Computed values

Within r²SCAN, a substitutional N impurity next to a substitutional S impurity in C (Fd-3m) (charge state +1) (remark: such values missed their lab check; one k-point can split like atoms by about 0.3 eV) is found to have an initial-state C 1s core-level binding-energy shift relative to the perfect crystal, averaged over 3 atoms 1.9 Å from the defect center of 1.54 eV, a C 1s EB(defective) − EB(pristine) in the initial-state picture for an atom 2.2 Å from the defect centre of 1.57 eV, an initial-state C 1s core-level binding-energy shift relative to the perfect crystal, averaged over 2 atoms 2.3 Å from the defect center of 1.56 eV, an initial-state C 1s core-level binding-energy shift relative to the perfect crystal, averaged over 2 atoms 2.6 Å from the defect center of 0.96 eV, an initial-state C 1s core-level binding-energy shift relative to the perfect crystal, averaged over 2 atoms 2.7 Å from the defect center of 1.14 eV and an initial-state C 1s core-level binding-energy shift relative to the perfect crystal, averaged over 3 atoms 3.1 Å from the defect center of 0.45 eV.
Within r²SCAN, a Ga atom (bonded to 4 O; 3.18 Å from the defect) at an O vacancy holding two H (charge 0; as two H on metals; the missing O was bonded to 3 Ga; nearest metals Ga at 1.9 Å, Ga at 2.0 Å, Ga at 2.1 Å, Ga at 3.7 Å and Ga at 3.9 Å) in a-InGaO (In:Ga = 1:5) (remark: such values missed their lab check; a learned potential made the glass) is found to have a ⁷¹Ga quadrupole coupling C_Q (eQV_zz/h) of -19.8 MHz and a ηQ of 0.66.
Within transition-state theory on r2SCAN+rVV10, the reaction Si-O + NH3 → Si-NH2 + H-O of one molecule with one Si-O bond in amorphous Hf2Si2O5N2 (at one 1.61 Å bond picked for a low product, with the attacked Si bonded to 3 O and 1 N, and the leaving O to 1 Si and 1 Hf at an angle of 97° to the bond) (remark: not checked against measurements; a learned potential made the glass; other bonds change too; the highest of 2 saddles; includes the molecule's move from another atom, where it may react more easily; no tunnelling or back reaction) is found to have a log10 prefactor (s⁻¹, incl. ZPE term, 25 °C) of 15.8, a log10 prefactor (s⁻¹, incl. ZPE term, 400 °C) of 14.6 and a log10 prefactor (s⁻¹, incl. ZPE term, 900 °C) of 14.3.
Pca2₁ HfO₂ with 18.8% Tb on cation sites, compensated by vacancies on 4.69% of O sites (fully relaxed, single Hf₂₆Tb₆O₆₁ SQS) was studied in HSE06 on r2SCAN+rVV10 geometries (remark: not checked against measurements; the polar phase is strongly distorted; 4f levels left out), where its calculated Eg (counting any defect levels) equals 5.72 eV.
Within binary-encounter-Bethe (BEB) theory on Hartree-Fock orbitals with an ωB97M-V threshold, gaseous CoCp(thf) (name: (cyclopentadienyl)(tetrahydrofuran)cobalt) (remark: not checked against measurements) is found to have a total cross section for ionization by electron impact at 8 eV of 0.519 Å², a total cross section for ionization by electron impact at 10 eV of 1.48 Å², a total cross section for ionization by electron impact at 12 eV of 2.40 Å², a total cross section for ionization by electron impact at 15 eV of 4.39 Å², a total cross section for ionization by electron impact at 20 eV of 9.03 Å² and a total cross section for ionization by electron impact at 30 eV of 16.7 Å².
An ordered monolayer of the thiol C8H18S (R-SH → RS* + H*, R = octyl, H* on a surface anion) on bare tetragonal SrTiO3(001), SrO-ended (grafting density 3.3 molecules/nm², 1 per simulation cell) was studied in optB88-vdW on rev-vdW-DF2 geometries (remark: this kind of calculation missed its lab check; such changes were mostly too negative), where its ΔWF upon coating (vacuum-level offset, band bending not included) equals 2.45 eV.
the gas-phase protolysis Ir(CH2CHCHCH2)Cp + HI → Ir(CH2CHCHCH2)I + CpH was studied in r2SCAN-D4//ωB97X-D3(BJ) (remark: the same calculation in ωB97M-V missed its lab check on transition metals' reaction enthalpies), where its enthalpy change of the reaction at 298 K equals 73.2 kJ/mol.
C on the O site in monoclinic ZrO₂ (P2₁/c) (O site with 3 Zr ligands, mean bond length 2.09 Å, net spin moment 1 μB when the charge is +5 and 0 μB when it is +4, metastable geometry at charge +4) was studied in HISS (remark: it has rearranged away from the named sites; one charge is never the lowest (negative U); such values missed their lab check), where its Eem for electron capture at q = +5 (vertical, if radiative) equals 1.01 eV and its vertical optical transition energy for electron ionization at q = +4 equals 4.78 eV.
Se on the As site next to interstitial H in GaAs (charge 0, atom: Se with 3 Ga at 2.49 Å, part of the defect) was studied in r2SCAN ΔSCF (remark: such values missed their lab check, which had only other elements; one k-point can split like atoms by about 0.3 eV), where its Se 3d core-level binding energy shift relative to substitutional Se on the As site in charge state +1 equals -0.68 eV, its initial-state Se 3d binding-energy shift with respect to the Se_As defect with charge +1 equals -0.75 eV and its core-hole screening contribution to the Se 3d binding-energy shift with respect to substitutional Se_As with charge +1 equals 0.07 eV.
Within r2SCAN ΔSCF on r2SCAN+rVV10 geometries, a C atom (bonded to 3 H and C; 5.3 Å above the adsorbate-free surface's top heavy atom; one of 3 alike) of intact adsorbed Zr(NEtMe)4 on Al₂O₃ (amorphous, 7.2 surface OH per nm²) (coverage 0.45 × 10¹⁴ cm⁻²) (remark: its lab check passed, but had no case like this; one small patch, and a learned potential made the glass; the surface is metastable, as it has a lower form; at best metastable, as a reacted form is lower; a bond of the surface opens) is found to have a binding energy Eb of the carbon 1s level with respect to the vacuum level of the surface without adsorbates (calibrated to one measured line) of 290.19 eV.
Within ωB97M-V/SMD//B3LYP-D4, the OH⁻ cleavage TS of the Ti-O bond of the TiO₂ cluster model Ti(OH)₃-OTi(OH)₃ in aqueous solution (2 further explicit waters, etchant at 1 mol/L, hydrolysis; at this point: Ti-O breaks) is found to have a Ti(central)–O(leaving) Wiberg index of 0.06, an IAO partial charge of the central Ti of 1.50 e and an IAO charge on the leaving O of -0.85 e.
Al on the Hf site next to W on the Hf site in ordered Hf₀.₅Zr₀.₅O₂ (Pc) (polar orthorhombic phase, Hf and Zr in alternate (001) planes, charge -1, spin 1, about C1 symmetry, nucleus: Zr with 7 O at 2.02 to 2.34 Å, 3.41 Å from the atom with the most spin) was studied in HSE (remark: hardly checked against measurements for such a metal; the isotropic part is numerically unsure by about 3 MHz; the isotropic part lacks core polarization), where its smallest-magnitude principal value of the ⁹¹Zr hyperfine tensor equals -4.81 MHz, its A(⁹¹Zr) principal value (middle in magnitude) equals -5.38 MHz and its ⁹¹Zr hyperfine interaction tensor eigenvalue of greatest magnitude equals -5.69 MHz.
Within r²SCAN, Te-doped InSb (F-43m, 4.5×10²⁰ cm⁻³, 3.12% of Sb sites substituted) (charge-neutral periodic doping, cell fixed to the undoped r2SCAN+rVV10 lattice, dopant site symmetry -43m) (remark: not checked against measurements) is found to have a ⟨dNN⟩ around Te of 2.932 Å, a deviation of the tellurium position from the ideal site of 0.00 Å and a mean radius R1 of the replaced atom's first coordination shell in the dopant-free host of 2.824 Å.
The band of the Si-O stretch of OH bonded to Si (mixed with the motion of the slab's own bonds; 2 modes per cell) at the reacting site after the step O-MoCl4* + SiH4 → O-MoHCl3* + SiH3Cl (earlier: MoCl5 binds at O-H and loses Cl as HCl) on hydroxylated (101) face of α-cristobalite SiO₂ with 4.9 OH nm⁻² present as single silanols (lateral cell size 1.6 nm²) was studied in r2SCAN+rVV10 (remark: such values missed their lab check in r2SCAN+rVV10; noisy force constants; the product may have lower forms), where its mean harmonic wavenumber weighted by IR intensity equals 959 cm^-1 and its harmonic wavenumber ν̃ of the deuterated analogue (D instead of H) equals 937 cm^-1.
Within r2SCAN ΔSCF on r2SCAN+rVV10 geometries, a surface Hf atom (bonded to 5 O and N, and to O of the adsorbate; 1.2 Å below the adsorbate-free surface's top heavy atom) beside intact adsorbed acetylacetone (enol) on aminated (001) surface of monoclinic HfO₂ with 3.8 bridging NH₂ and 3.8 bridging OH groups per nm² (coverage 0.95 × 10¹⁴ cm⁻²) (remark: its lab check passed, but had no case like this; the surface is metastable, as it has a lower form; at best metastable, as a reacted form is lower; less sure for a transition metal in a compound) is found to have a Hf 4f7/2 CLS relative to the substrate component of -0.04 eV, an initial-state contribution to the Hf 4f7/2 core-level shift relative to the substrate peak of -0.18 eV and a relaxation contribution to the Hf 4f7/2 chemical shift with respect to the substrate peak of 0.14 eV.
Within a mean-field microkinetic model on r2SCAN+rVV10//rev-vdW-DF2 (worse than guessing on published processes), thermal ALD of NiSi on Ni/Si-terminated NiSi(010) (axes b < a < c) from Ni(iPr-amd)2, then Si3H8 (doses: 10 Pa for 2 s then 100 Pa for 10 s, with 5 s purges, iPr-amd: N,N'-diisopropylacetamidinate) (remark: this model missed its lab check; growth from the precursor alone may be false; the precursor already loosens a ligand as it lands; the model has no sink for the precursor's carbon, so any that stays limits growth; saturation is unsure, as dense layers rebuild the surface; no growth of NiSi, with solid C favoured; that may be false, as this functional puts deposition too far uphill) is found to have a net Ni GPC at 200 °C of 0.00 atoms/nm² and a net Si GPC at 200 °C of 0.00 atoms/nm².
Within HSE06-D3(BJ)//r2SCAN+rVV10, the reaction N-H* + Al2Me6 → N-Al2Me5* + CH4 (first ligand exchange) on β-Si₃N₄(0001) with NH₂ at 6.0 × 10¹⁴ cm⁻² and NH at 6.0 × 10¹⁴ cm⁻² (periodic cell with a 1.50 nm² cross section) (remark: not checked against measurements) is found to have an overall reaction energy ΔE (isolated reactants → isolated products) of -0.81 eV, an E_rxn at the preferred site among those considered (non-interacting reactants to non-interacting products) of -2.23 eV, a pre-desorption reaction energy E_rxn (vs. separated reactants) of -1.02 eV and an energy of desorption of the volatile reaction product of 0.21 eV.
Within PBEsol on HSE06 geometries, Al on the Ge site next to Ga on the Ge site in rutile GeO₂ (-1 charge state, S = 1/2, symmetry close to Cs) is found to have a total spin population on the Al atoms of -0.01 electrons, a total spin population on the Ga atoms of 0.00 electrons, a total spin population on the Ge atoms of -0.03 electrons and a total spin population on the O atoms of 1.03 electrons.
Within r2SCAN ΔSCF on r2SCAN+rVV10 geometries, a C atom (in C2H6Ga; bonded to 3 H and Ga, and to Al of the surface) of reacted GaMe3 (split into C2H6Ga (on Al and F) and CH3 (on Al)) on AlN(0001) with a 3:4 ratio of adsorbed F to top-layer Al (coverage 1.00 × 10¹⁴ cm⁻²) (remark: its lab check passed, but had no case like this; the slab has an unscreened polarization field; the slab's own field lowers the top's lines by roughly 0.55 eV against the substrate's; other products may be lower) is found to have a binding energy Eb of the carbon 1s level with respect to the vacuum level of the surface without adsorbates (calibrated to one measured line) of 290.47 eV.
The substitutional-interstitial Mn-C pair (Mn on the Cu site) in CuAl₂ (I4/mcm) (θ-phase, 96 lattice sites per supercell, pair distance 5.69 Å, sharing no host neighbours, C sitting next to 4 Al atoms) was studied in r²SCAN, where its closest C-Al contact equals 1.96 Å.
Ag(111) + 3.5 O/nm² (adsorbed on the bare surface) (lateral cell area of 0.86 nm²) was studied in r2SCAN+rVV10 (remark: this method missed its lab check on level shifts), where its work function Φ equals 5.68 eV and its work function change relative to the unmodified surface equals 1.18 eV.
a Si dangling bond back-bonded to three N atoms near the interface of Si₃N₄ on the polar faces of Al₀.₂₅Ga₀.₇₅N (5.1 Å into the amorphous Si3N4 from interface 2, the N face, (000-1), of Al0.25Ga0.75N against Si3N4, total charge 0, reaction: Si• + NH3 → Si-NH2 + H) was studied in LC-ωPBE (remark: one path at one site in one model; the bonds that change differ from those named; an end point may not be fully relaxed; not checked against measurements), where its energy at the top of the minimum-energy path relative to the unreacted neutral dangling bond and isolated NH₃ equals 1.05 eV and its relative energy of the final state (zero: separated neutral dangling bond and NH₃ gas molecule) equals 0.63 eV.
Br on the Te site in hexagonal MoTe₂ was studied in r2SCAN+rVV10 with HSE06 band edges (remark: this method missed its lab check), where its trap level Et − Ev (+/0) equals 1.00 eV and its trap depth Ec − Et (+/0) equals 0.18 eV.
Within r2SCAN + T-matrix and Boltzmann transport, Zr on the Mg site in MgO (charge state +1, 1 unpaired electron, free-carrier scattering neglected, defect concentration 1 × 10²⁰ cm⁻³) (remark: this method missed its lab check on dopants that give free carriers; leaves out scattering by the defect's spin or reorientation) is found to have a lattice thermal conductivity κL at 300 K in the mass-only approximation for defect scattering of 44.5 W m⁻¹ K⁻¹.